Relaxed structures from a DFT study of Nb on Mo's site beside O on Te's site in free-standing monolayer 2H-MoTe2

They can include metastable forms and reference structures, such as a clean host or a free molecule. Learned potentials proposed many of the starting structures, and made any amorphous part.

A slab (Mo35NbOTe71, charge -2, net moment 1 μB), relaxed in r2SCAN+rVV10:
108
Lattice="21.2375 0 0 -10.6187 18.3922 0 0 0 20" pbc="T T F"
Te -0.002 2.088 7.969
Te -1.784 5.108 8.348
Te 1.78 5.108 8.347
Te -8.853 17.355 8.342
Te 8.849 17.355 8.342
Te 7.068 2.048 8.419
Te 10.617 2.049 8.441
Te 14.166 2.048 8.42
Te 3.515 2.061 8.361
Te 17.719 2.061 8.36
Te 5.314 5.116 8.402
Te 8.848 5.111 8.445
Te 12.387 5.111 8.445
Te 15.921 5.116 8.402
Te -3.543 8.175 8.418
Te -0.002 8.187 8.385
Te 3.54 8.175 8.418
Te 7.079 8.178 8.443
Te 10.618 8.175 8.447
Te 14.156 8.178 8.445
Te -5.31 11.238 8.435
Te -1.773 11.243 8.429
Te 1.769 11.243 8.427
Te 5.307 11.238 8.433
Te 8.846 11.24 8.444
Te 12.39 11.24 8.445
Te -7.08 14.302 8.417
Te -3.542 14.305 8.43
Te -0.002 14.306 8.427
Te 3.538 14.305 8.429
Te 7.077 14.301 8.415
Te 10.617 14.3 8.408
Te -5.305 17.37 8.388
Te -1.77 17.373 8.427
Te 1.766 17.373 8.426
Te 5.301 17.37 8.387
Mo -1.587 2.994 10.037
Mo 1.583 2.996 10.036
Mo 3.525 0.01 10.142
Mo 17.708 0.011 10.141
Nb -0.002 0.239 10.073
Mo -0.001 6.112 10.134
Mo 7.062 0.002 10.203
Mo 10.617 0 10.222
Mo 14.171 0.001 10.202
Mo 5.272 3.08 10.182
Mo 8.831 3.062 10.226
Mo 12.403 3.063 10.226
Mo 15.963 3.079 10.183
Mo 3.529 6.108 10.183
Mo 7.062 6.127 10.224
Mo 10.618 6.134 10.238
Mo 14.172 6.126 10.224
Mo 17.705 6.108 10.184
Mo -5.3 9.193 10.226
Mo -1.763 9.182 10.203
Mo 1.76 9.182 10.202
Mo 5.297 9.193 10.224
Mo 8.849 9.195 10.237
Mo 12.385 9.196 10.238
Mo -7.072 12.271 10.226
Mo -3.543 12.26 10.223
Mo -0.002 12.263 10.218
Mo 3.539 12.259 10.221
Mo 7.068 12.271 10.224
Mo 10.618 12.274 10.223
Mo -5.32 15.343 10.204
Mo -1.77 15.328 10.219
Mo 1.766 15.329 10.218
Mo 5.317 15.342 10.202
Mo 8.855 15.328 10.185
Mo 12.377 15.33 10.186
O -0.002 2.081 10.983
Te 3.38 2.063 11.898
Te 17.854 2.062 11.898
Te -1.712 4.992 11.91
Te 1.709 4.993 11.91
Te -8.901 17.455 11.947
Te 8.896 17.453 11.945
Te 7.023 2.046 11.992
Te 10.617 2.044 12.01
Te 14.211 2.045 11.991
Te 5.272 5.092 11.997
Te 8.834 5.104 12.017
Te 12.401 5.104 12.018
Te 15.962 5.091 11.997
Te -3.518 8.137 11.994
Te -0.001 8.117 11.974
Te 3.515 8.138 11.993
Te 7.065 8.17 12.017
Te 10.617 8.176 12.031
Te 14.17 8.17 12.018
Te -5.307 11.24 12.018
Te -1.768 11.224 12.002
Te 1.765 11.224 12.002
Te 5.303 11.24 12.016
Te 8.845 11.255 12.015
Te 12.389 11.255 12.017
Te -7.098 14.339 11.997
Te -3.555 14.318 12.002
Te -0.002 14.306 12.011
Te 3.551 14.317 12
Te 7.094 14.338 11.996
Te 10.616 14.341 11.994
Te -5.359 17.402 11.977
Te -1.787 17.379 12.003
Te 1.784 17.378 12.003
Te 5.355 17.401 11.975

A slab (Mo35NbOTe71, charge -2, net moment 1 μB), relaxed in r2SCAN+rVV10:
108
Lattice="21.2375 0 0 -10.6187 18.3922 0 0 0 20" pbc="T T F"
Te -0.054 2.061 7.962
Te -1.791 5.09 8.349
Te 8.822 17.334 8.345
Te -8.864 17.359 8.345
Te 7.097 2.041 8.405
Te 10.625 2.038 8.437
Te 14.155 2.037 8.421
Te 17.684 2.043 8.356
Te 3.514 2.101 8.407
Te 1.799 5.104 8.373
Te 5.326 5.12 8.409
Te 12.385 5.106 8.449
Te 15.916 5.108 8.407
Te -3.544 8.167 8.421
Te 0 8.176 8.388
Te 3.543 8.191 8.405
Te 14.153 8.176 8.446
Te -5.316 11.238 8.437
Te -1.778 11.238 8.427
Te 1.764 11.241 8.433
Te 5.303 11.243 8.438
Te -7.087 14.307 8.426
Te -3.549 14.305 8.43
Te -0.009 14.302 8.426
Te 3.529 14.3 8.431
Te 7.066 14.294 8.423
Te 10.609 14.298 8.419
Te -5.316 17.382 8.395
Te -1.776 17.369 8.435
Te 1.76 17.363 8.428
Te 5.286 17.356 8.391
Te 8.854 5.102 8.452
Te 7.073 8.177 8.457
Te 10.613 8.174 8.453
Te 8.841 11.239 8.452
Te 12.384 11.24 8.45
Mo -1.639 2.967 10.04
Mo 1.483 2.964 10.036
Mo 3.51 0.005 10.148
Mo 17.685 -0.002 10.148
Nb -0.038 0.215 10.078
Mo -0.017 6.106 10.136
Mo 7.061 0.01 10.209
Mo 8.853 3.041 10.231
Mo 5.363 3.086 10.197
Mo 12.4 3.052 10.23
Mo 15.945 3.067 10.188
Mo 7.078 6.122 10.234
Mo 10.62 6.131 10.244
Mo 14.169 6.124 10.228
Mo 17.701 6.097 10.187
Mo 3.567 6.161 10.191
Mo -5.302 9.19 10.228
Mo -1.764 9.18 10.204
Mo 1.766 9.179 10.205
Mo 5.28 9.206 10.232
Mo 8.848 9.198 10.245
Mo 12.385 9.194 10.243
Mo -7.076 12.269 10.231
Mo -3.546 12.259 10.224
Mo -0.011 12.261 10.22
Mo 3.533 12.263 10.227
Mo 7.063 12.268 10.234
Mo 10.613 12.271 10.233
Mo -5.32 15.347 10.209
Mo -1.775 15.32 10.221
Mo 1.758 15.321 10.222
Mo 5.303 15.333 10.212
Mo 8.84 15.317 10.197
Mo 12.368 15.334 10.195
Mo 0.001 18.387 10.226
Mo 3.542 18.382 10.209
O -0.08 2.041 11.007
Te 17.821 2.046 11.914
Te 3.382 2.099 11.863
Te -1.718 4.974 11.912
Te 1.724 4.99 11.889
Te 7.059 2.035 12.023
Te 10.627 2.032 12.024
Te 14.2 2.034 12.001
Te 5.284 5.101 12.01
Te 8.843 5.093 12.024
Te 12.4 5.098 12.022
Te 15.957 5.086 12
Te -3.517 8.13 11.994
Te -0.003 8.108 11.974
Te 3.514 8.156 12.017
Te 7.059 8.171 12.02
Te 10.615 8.173 12.038
Te 14.169 8.167 12.023
Te -5.309 11.238 12.021
Te -1.774 11.219 12.006
Te 1.757 11.221 12.004
Te 5.296 11.245 12.027
Te 8.841 11.252 12.027
Te 12.387 11.253 12.025
Te -7.101 14.342 12.001
Te -3.56 14.315 12.008
Te -0.01 14.3 12.017
Te 3.538 14.312 12.012
Te 7.081 14.331 12.01
Te 10.611 14.339 12.005
Te -5.369 17.412 11.981
Te -1.792 17.372 12.003
Te 1.777 17.367 12.011
Te 5.339 17.39 11.987
Te 8.872 17.441 11.958
Te -8.915 17.463 11.955

A slab (Mo35NbOTe71, charge +1, net moment 2 μB), relaxed in HSE06:
108
Lattice="21.0747 0 0 -10.5374 18.2512 0 0 0 20" pbc="T T F"
Te 0 2.078 7.981
Te 3.492 2.046 8.342
Te 17.582 2.046 8.341
Te -1.77 5.075 8.327
Te 1.77 5.075 8.327
Te 7.015 2.033 8.41
Te 10.537 2.033 8.422
Te 14.06 2.033 8.41
Te 5.278 5.074 8.381
Te 8.782 5.071 8.415
Te 12.293 5.071 8.415
Te 15.797 5.074 8.381
Te -3.514 8.114 8.392
Te 0 8.13 8.358
Te 3.514 8.115 8.392
Te 7.028 8.111 8.41
Te 10.538 8.109 8.429
Te 14.047 8.11 8.41
Te -5.271 11.149 8.42
Te 5.271 11.149 8.42
Te -1.759 11.162 8.399
Te 1.759 11.163 8.399
Te 8.777 11.15 8.42
Te 12.298 11.15 8.421
Te -7.01 14.18 8.377
Te -3.514 14.203 8.419
Te 0 14.201 8.41
Te 3.514 14.204 8.419
Te 7.01 14.179 8.377
Te 10.537 14.189 8.423
Te -8.777 17.227 8.39
Te -5.266 17.238 8.385
Te -1.754 17.245 8.405
Te 1.755 17.245 8.405
Te 5.266 17.238 8.385
Te 8.777 17.227 8.389
Mo -1.599 2.988 10.026
Mo 1.598 2.988 10.026
Mo 3.523 0.039 10.148
Mo 17.552 0.04 10.148
Nb 0 0.31 10.124
Mo 0 6.073 10.111
Mo 8.77 3.048 10.203
Mo 12.304 3.048 10.203
Mo 5.222 3.056 10.166
Mo 15.853 3.056 10.166
Mo 3.51 6.065 10.158
Mo 7.015 6.083 10.197
Mo 10.538 6.074 10.21
Mo 14.06 6.083 10.197
Mo 17.565 6.064 10.158
Mo -1.745 9.121 10.174
Mo 1.746 9.121 10.174
Mo 5.266 9.107 10.197
Mo 8.772 9.125 10.211
Mo 12.304 9.125 10.211
Mo 15.809 9.107 10.197
Mo -7.024 12.183 10.206
Mo -3.51 12.165 10.199
Mo 0 12.163 10.193
Mo 3.51 12.166 10.199
Mo 7.025 12.183 10.205
Mo 10.537 12.155 10.209
Mo -8.729 15.166 10.191
Mo -5.297 15.215 10.193
Mo -1.75 15.225 10.199
Mo 1.751 15.225 10.199
Mo 5.297 15.215 10.193
Mo 8.729 15.166 10.191
Mo -3.522 18.247 10.19
Mo 0 18.248 10.203
Mo 3.522 18.247 10.19
O -0.001 2.087 10.991
Te 3.363 2.067 11.905
Te 17.711 2.066 11.905
Te -1.701 4.975 11.888
Te 1.701 4.975 11.888
Te 0 8.067 11.946
Te -8.803 17.292 11.926
Te 8.802 17.292 11.927
Te 6.976 2.036 11.967
Te 10.538 2.031 11.987
Te 14.099 2.036 11.967
Te 5.238 5.061 11.971
Te 8.768 5.068 11.995
Te 12.307 5.068 11.995
Te 15.836 5.061 11.971
Te -3.487 8.078 11.964
Te 3.488 8.079 11.964
Te 7.014 8.102 11.996
Te 10.537 8.108 11.994
Te 14.061 8.102 11.996
Te -5.263 11.143 11.984
Te -1.753 11.139 11.979
Te 1.753 11.139 11.979
Te 5.263 11.143 11.984
Te 8.774 11.155 11.999
Te 12.301 11.154 11.999
Te -7.012 14.198 12.019
Te -3.519 14.207 11.976
Te 0 14.195 11.985
Te 3.52 14.207 11.976
Te 7.012 14.197 12.018
Te 10.537 14.206 11.971
Te -1.766 17.248 11.991
Te 1.767 17.248 11.991
Te -5.301 17.265 11.969
Te 5.301 17.264 11.969

A slab (Mo35NbOTe71, charge +1), relaxed in rev-vdW-DF2:
108
Lattice="21.2289 0 0 -10.6145 18.3848 0 0 0 20" pbc="T T F"
Te -0.001 2.069 7.96
Te 3.527 2.059 8.319
Te 17.702 2.058 8.322
Te -1.782 5.102 8.31
Te 1.781 5.103 8.309
Te 0 8.188 8.338
Te 7.069 2.045 8.388
Te 10.615 2.048 8.403
Te 14.16 2.045 8.389
Te 5.32 5.111 8.361
Te 8.849 5.105 8.393
Te 12.38 5.105 8.394
Te 15.909 5.11 8.362
Te -3.544 8.169 8.369
Te 3.544 8.171 8.368
Te 7.08 8.168 8.389
Te 10.615 8.169 8.411
Te 14.149 8.168 8.389
Te -5.314 11.234 8.403
Te -1.771 11.242 8.374
Te 1.771 11.242 8.375
Te 5.313 11.234 8.403
Te 8.85 11.236 8.404
Te 12.379 11.236 8.404
Te -7.067 14.285 8.363
Te -3.541 14.304 8.393
Te 0 14.307 8.392
Te 3.542 14.304 8.394
Te 7.066 14.286 8.365
Te 10.614 14.309 8.393
Te -8.842 17.352 8.374
Te -5.299 17.367 8.369
Te -1.763 17.368 8.381
Te 1.764 17.368 8.382
Te 5.299 17.367 8.371
Te 8.841 17.353 8.375
Mo -1.613 2.991 10.028
Mo 1.614 2.991 10.027
Mo 3.539 0.035 10.149
Nb 0 0.307 10.133
Mo 0 6.116 10.113
Mo 17.69 0.035 10.152
Mo 5.265 3.079 10.17
Mo 8.831 3.068 10.206
Mo 12.398 3.067 10.207
Mo 15.963 3.078 10.172
Mo 3.53 6.104 10.156
Mo 7.074 6.124 10.198
Mo 10.614 6.121 10.213
Mo 14.154 6.125 10.199
Mo 17.699 6.103 10.157
Mo -1.766 9.185 10.172
Mo 1.766 9.185 10.172
Mo 5.306 9.176 10.199
Mo 8.834 9.194 10.214
Mo 12.395 9.194 10.214
Mo 15.922 9.175 10.199
Mo -3.53 12.256 10.199
Mo 0 12.252 10.191
Mo 3.531 12.256 10.2
Mo 7.091 12.275 10.209
Mo 10.615 12.273 10.217
Mo 14.138 12.276 10.208
Mo -8.807 15.282 10.198
Mo -5.333 15.324 10.193
Mo -1.774 15.334 10.199
Mo 1.774 15.334 10.2
Mo 5.332 15.324 10.195
Mo 8.808 15.282 10.2
Mo -3.534 18.381 10.192
Mo 0 18.382 10.205
Mo 3.534 18.381 10.194
O 0 2.107 11.015
Te 3.395 2.082 11.931
Te 17.834 2.082 11.933
Te -1.71 5.004 11.91
Te 1.711 5.004 11.909
Te -8.871 17.422 11.949
Te 7.029 2.049 11.994
Te 10.614 2.046 12.011
Te 14.199 2.049 11.997
Te 5.278 5.1 11.993
Te 8.835 5.102 12.022
Te 12.393 5.103 12.022
Te 15.95 5.101 11.994
Te -3.514 8.135 11.986
Te 0 8.126 11.965
Te 3.514 8.135 11.986
Te 7.064 8.159 12.021
Te 10.615 8.168 12.019
Te 14.165 8.16 12.022
Te -5.303 11.228 12.003
Te -1.763 11.217 12.001
Te 1.762 11.217 12.001
Te 5.303 11.228 12.004
Te 8.844 11.238 12.026
Te 12.385 11.238 12.025
Te -7.064 14.304 12.04
Te -3.546 14.307 12.003
Te 0 14.299 12.002
Te 3.546 14.307 12.005
Te 7.065 14.303 12.04
Te 10.615 14.328 12.015
Te -5.332 17.392 11.986
Te -1.775 17.37 12.017
Te 1.774 17.37 12.018
Te 5.332 17.392 11.989
Te 8.872 17.423 11.95

A slab (Mo35NbOTe71, net moment 1 μB), relaxed in rev-vdW-DF2:
108
Lattice="21.2289 0 0 -10.6145 18.3848 0 0 0 20" pbc="T T F"
Te 0.001 2.083 7.969
Te 3.52 2.06 8.333
Te 17.71 2.06 8.334
Te -1.781 5.105 8.322
Te 1.781 5.106 8.321
Te 0 8.186 8.349
Te 7.065 2.047 8.395
Te 10.614 2.048 8.404
Te 14.163 2.046 8.394
Te 5.313 5.111 8.37
Te 8.846 5.106 8.4
Te 12.383 5.106 8.401
Te 15.915 5.11 8.369
Te -3.54 8.17 8.38
Te 3.54 8.17 8.38
Te 7.077 8.169 8.397
Te 10.614 8.169 8.409
Te 14.152 8.169 8.397
Te -5.31 11.233 8.403
Te -1.771 11.24 8.386
Te 1.771 11.241 8.386
Te 5.31 11.234 8.402
Te 8.845 11.235 8.403
Te 12.384 11.234 8.403
Te -7.068 14.289 8.37
Te -3.541 14.304 8.399
Te 0 14.305 8.394
Te 3.541 14.305 8.398
Te 7.069 14.29 8.371
Te 10.615 14.303 8.397
Te -8.844 17.355 8.364
Te -5.302 17.366 8.369
Te -1.766 17.369 8.39
Te 1.766 17.369 8.389
Te 5.303 17.367 8.369
Te 8.845 17.355 8.364
Mo -1.605 2.999 10.041
Mo 1.606 2.999 10.04
Nb 0 0.285 10.123
Mo 0 6.116 10.124
Mo 3.538 0.027 10.151
Mo 10.615 0.001 10.207
Mo 17.691 0.027 10.152
Mo 5.264 3.079 10.177
Mo 8.834 3.066 10.209
Mo 12.395 3.065 10.209
Mo 15.964 3.079 10.177
Mo 3.53 6.106 10.169
Mo 7.068 6.124 10.203
Mo 10.614 6.124 10.214
Mo 14.161 6.124 10.203
Mo 17.699 6.105 10.169
Mo -1.762 9.184 10.183
Mo 1.762 9.184 10.183
Mo 5.303 9.181 10.204
Mo 8.838 9.193 10.214
Mo 12.391 9.192 10.214
Mo 15.926 9.18 10.204
Mo -7.081 12.271 10.209
Mo -3.535 12.256 10.203
Mo 0 12.256 10.198
Mo 3.535 12.256 10.203
Mo 7.081 12.271 10.209
Mo 10.614 12.26 10.211
Mo -8.815 15.296 10.194
Mo -5.329 15.329 10.196
Mo -1.769 15.33 10.203
Mo 1.769 15.33 10.203
Mo 5.329 15.329 10.196
Mo 8.817 15.296 10.194
Mo -3.544 18.381 10.195
Mo 3.544 18.381 10.195
O 0 2.098 11.012
Te 3.392 2.074 11.932
Te 17.836 2.074 11.932
Te -1.713 5.006 11.922
Te 1.713 5.006 11.922
Te 7.03 2.048 11.996
Te 10.614 2.046 12.014
Te 14.199 2.048 11.996
Te 5.278 5.099 12.001
Te 8.835 5.103 12.02
Te 12.394 5.103 12.02
Te 15.95 5.098 12.001
Te -3.516 8.138 11.994
Te 0 8.126 11.977
Te 3.516 8.138 11.994
Te 7.065 8.163 12.019
Te 10.614 8.169 12.02
Te 14.163 8.163 12.02
Te -5.304 11.23 12.01
Te -1.765 11.221 12.004
Te 1.765 11.221 12.005
Te 5.304 11.23 12.01
Te 8.843 11.239 12.021
Te 12.386 11.239 12.021
Te -7.072 14.309 12.031
Te -3.547 14.309 12.004
Te 0 14.3 12.009
Te 3.547 14.309 12.004
Te 7.072 14.309 12.03
Te 10.615 14.321 12.004
Te -8.875 17.426 11.957
Te -5.338 17.391 11.992
Te -1.777 17.371 12.014
Te 1.777 17.371 12.014
Te 5.338 17.391 11.992
Te 8.876 17.426 11.958

A slab (Mo35NbOTe71, charge -1), relaxed in rev-vdW-DF2:
108
Lattice="21.2289 0 0 -10.6145 18.3848 0 0 0 20" pbc="T T F"
Te 0 2.09 7.964
Te 3.512 2.058 8.345
Te 17.717 2.058 8.344
Te -1.779 5.108 8.325
Te 1.78 5.108 8.326
Te 8.848 17.349 8.327
Te -8.848 17.35 8.328
Te 7.066 2.047 8.397
Te 10.614 2.047 8.411
Te 14.163 2.047 8.397
Te 5.311 5.112 8.376
Te 8.845 5.108 8.415
Te 12.384 5.108 8.415
Te 15.918 5.112 8.374
Te -3.539 8.171 8.392
Te 0 8.186 8.357
Te 3.539 8.171 8.393
Te 7.076 8.174 8.415
Te 10.614 8.173 8.419
Te 14.152 8.174 8.414
Te -5.307 11.235 8.407
Te -1.77 11.239 8.399
Te 1.771 11.239 8.4
Te 5.307 11.234 8.408
Te 8.844 11.236 8.417
Te 12.385 11.236 8.417
Te -7.078 14.297 8.396
Te -3.539 14.299 8.403
Te 0 14.301 8.4
Te 3.539 14.299 8.403
Te 7.077 14.296 8.397
Te 10.614 14.293 8.385
Te -5.302 17.361 8.364
Te -1.768 17.366 8.402
Te 1.768 17.365 8.401
Te 5.303 17.361 8.365
Mo -1.586 3.002 10.042
Mo 1.586 3.002 10.041
Mo 3.529 0.005 10.142
Mo 17.7 0.006 10.142
Nb -0.001 0.238 10.079
Mo 0 6.118 10.13
Mo 7.061 -0.002 10.197
Mo 10.615 0.002 10.213
Mo 14.168 -0.002 10.197
Mo 5.27 3.08 10.179
Mo 8.834 3.062 10.216
Mo 12.395 3.062 10.215
Mo 15.959 3.08 10.178
Mo 3.53 6.104 10.177
Mo 7.062 6.124 10.214
Mo 10.614 6.129 10.226
Mo 14.167 6.124 10.213
Mo 17.699 6.104 10.176
Mo -5.297 9.188 10.215
Mo -1.758 9.181 10.193
Mo 1.758 9.181 10.194
Mo 5.297 9.188 10.216
Mo 8.844 9.192 10.227
Mo 12.385 9.192 10.227
Mo -7.069 12.261 10.217
Mo -3.538 12.255 10.212
Mo 0 12.257 10.209
Mo 3.538 12.255 10.213
Mo 7.069 12.261 10.218
Mo 10.614 12.265 10.217
Mo -5.313 15.336 10.199
Mo -1.768 15.322 10.21
Mo 1.768 15.321 10.21
Mo 5.312 15.336 10.199
Mo 8.858 15.322 10.184
Mo 12.37 15.322 10.184
O -0.001 2.086 11
Te 3.384 2.061 11.915
Te 17.844 2.061 11.915
Te -1.711 5.001 11.928
Te 1.711 5 11.928
Te 7.025 2.045 12.001
Te 10.615 2.043 12.021
Te 14.205 2.045 12
Te 5.274 5.092 12.009
Te 8.833 5.102 12.026
Te 12.397 5.102 12.025
Te 15.955 5.093 12.007
Te -3.514 8.136 12.001
Te 0 8.121 11.987
Te 3.514 8.135 12.002
Te 7.064 8.166 12.027
Te 10.615 8.172 12.036
Te 14.166 8.166 12.026
Te -5.302 11.234 12.025
Te -1.766 11.22 12.011
Te 1.765 11.22 12.012
Te 5.302 11.234 12.026
Te 8.843 11.247 12.028
Te 12.386 11.247 12.027
Te -7.092 14.33 12.008
Te -3.549 14.309 12.012
Te 0 14.3 12.019
Te 3.549 14.309 12.013
Te 7.093 14.33 12.008
Te 10.615 14.329 12.011
Te -8.894 17.444 11.963
Te -5.351 17.392 11.993
Te -1.783 17.371 12.013
Te 1.784 17.37 12.013
Te 5.35 17.392 11.993
Te 8.893 17.444 11.964
